According to HSE, Sn2IrCa (Cmcm) (r2SCAN structure, axes a < c < b) has an average carrier speed at the Fermi level of 7.56 ×10⁵ m/s.

According to transition-state theory on optB88-vdW//r2SCAN+rVV10, the reaction O-H* + Hf(NEtMe)4 → O-Hf(NEtMe)3* + HNEtMe (with further changes of bonds; Hf(NEtMe)4 = tetrakis(ethylmethylamido)hafnium) on a-SiO2 slab with 4.1 surface OH per nm² (1.45 nm² cell, gas at 10 Pa) (remark: r2SCAN+rVV10 missed its lab check on sticking probabilities; an upper limit; no saddle was found; one patch of a glass that a learned potential made; the slab has a lower form) has a decadic logarithm of the reaction probability per incident molecule at 250 °C of 0.0.

According to PBEsol on r2SCAN geometries, a vacant Ta site in amorphous Cu50Ta50 (mean over sites) (remark: not checked against measurements; a learned potential made the glass; only 2 sites gave a value; sites were chosen for an easy hop of the host's atom) has a vacancy-mediated migration barrier of an adjacent Ta atom into the empty site of 0.38 eV.

According to RPBE//rev-vdW-DF2, the elementary step ScBr2* + H* → ScBr* + HBr* on Al/Sc-terminated Al3Sc(111) (remark: this method puts whole depositions too far uphill) has a reaction energy at infinite separation of the adsorbed species of 2.59 eV.

At the HSE06 ΔSCF on r2SCAN geometries level, a Ga atom (neighbours O at 1.89, 1.90, 1.92 and 2.10 Å; H at 1.71 Å; nearest metal In at 3.11 Å; 1.71 Å from the defect) at an O vacancy holding one H (charge +1; as H on metal; the missing O was bonded to 3 In and 1 Ga; nearest metals Ga at 1.9 Å, In at 2.2 Å, In at 2.4 Å, In at 2.5 Å and Ga at 3.4 Å) in a-In–Ga–Zn–O with cation ratio In:Ga:Zn = 2:1:2 (remark: not checked against measurements; a learned potential made the glass; without the cell's charged background, about 0.2 eV higher per unit of positive charge) shows a gallium 2p core-level binding energy minus its mean value in the film without defects of 0.36 eV.

At the HSE06 on r2SCAN geometries level, an O atom (bonded to 2 In, 1 Ga and 1 Zn; 3.51 Å from the defect) at an O vacancy (charge 0; the missing O was bonded to 3 In and 1 Zn; nearest metals Zn at 1.7 Å, In at 2.1 Å, In at 2.1 Å, In at 2.6 Å and In at 3.5 Å) in amorphous In-Ga-Zn oxide (In:Ga:Zn = 2:1:1) (remark: such values missed their lab check; a learned potential made the glass) shows a ¹⁷O NMR quadrupolar coupling parameter C_Q of 3.47 MHz.

According to r2SCAN+rVV10, monoclinic P21/c ZrO2 with 3.12% cation-site Pb doping and 1.56% of O sites vacant for charge compensation (stress-free, one quasi-random Zr31PbO63 cell) has a mean Bader charge on Pb atoms of 1.37 e, a mean Bader charge on Zr atoms of 2.68 e and a mean Bader charge on O atoms of -1.34 e.

At the rev-vdW-DF2 level, the Au adatom at the Se surface of suspended single-layer Janus 2H-MoSSe (remark: not checked against measurements) shows a binding energy of the free neutral atom to the sheet (positive if bound) of 0.91 eV.

At the ωB97M-V//ωB97X-D3(BJ) level, the gas-phase dissociative ionization e⁻ + SiMe3Cl → SiMe3⁺ + Cl + 2 e⁻ (remark: not checked against measurements) shows a thermochemical threshold at 0 K of 11.20 eV.

At the r2SCAN on r2SCAN+rVV10 geometries level, a surface Ti atom (bonded to 2 H and 8 Si, and to C of the adsorbate; level with the adsorbate-free surface's top heavy atom) beside intact adsorbed Pt(MeCp)Me3 on bare C54-TiSi2(001) (coverage 0.64 per nm²) (remark: the thin slab distorts; the surface is metastable, as it has a lower form; partly dissociated, with a bond stretched by over 18%; at best metastable, as a reacted form is lower) shows a ground-state Bader charge of Ti of 1.34 e and a Ti Bader charge (core-hole state, incl. hole charge) of 0.93 e.

According to ωB97M-V/SMD//B3LYP-D4, water-induced Si–H scission in the Si model cluster Si(SiH3)3-H under aqueous conditions (3 further explicit waters, in pure water, associative path) (remark: this method missed its lab check) has a maximum Gibbs energy rise from the reactants or any minimum to a later transition state at 25 °C of 145.2 kJ mol⁻¹ and a log10 of the per-bond transition state theory rate in s⁻¹ at 25 °C in pure H2O of -12.6.

At the r2SCAN+rVV10 level, the reaction Si-H* + Ru(EtCp)2 → Si-Ru(EtCp)* + EtCpH (Ru(EtCp)2 = bis(ethylcyclopentadienyl)ruthenium) on 4H-SiC(0001) with 1 ML of H (one atop each surface Si) (0.98 nm² cell) (remark: not checked against measurements; on the hexagonally stacked one of this polytype's two terraces) shows a ΔE_rxn (separated reactants → separated products) of 1.59 eV.

At the PBE0-D3(BJ) level, gaseous [W(NMe2)5]2 (remark: a ground state's spin is unsure) shows a shortest centre–ligand W–N bond length of 1.952 Å, a longest W-N bond length, centre to ligand of 2.015 Å, an intrinsic atomic orbital charge on the central W of 1.49 e, a central-atom W charge from Bader charge analysis of 2.45 e and a M–M distance, where M is the central atom of 6.181 Å.

According to scalar-relativistic r2SCAN, an isolated system of one neutral zirconium atom and one neutral barium atom (lowest electronic state found, positive if the Ba end is positive) has a dipole moment at a separation of 2.4 Å of 4.17 D and a dipole moment at a separation of 2.6 Å of 4.08 D.

According to DD-PBE0 on r2SCAN+rVV10 geometries, perovskite (SrTiO3)_4 containing 1 substitutional Zr at Ti positions ((001) film at -1% biaxial strain, space group P1) (remark: not checked against measurements; for one orientation of the dopants) has a theoretical E_gap of 3.67 eV.

At the optB88-vdW//rev-vdW-DF2 level, SiCl3F* → SiCl3* + F* on the Si-terminated tetragonal WSi2(112) surface (remark: not checked against measurements) shows a reaction energy at infinite separation of the adsorbed species of -1.28 eV.